{"compound": "NaMn₃Co₄O₁₂", "space_group": "No. 204", "method": "r²SCAN", "maximum spin magnetic moment on a single atom [μB]": 3.770}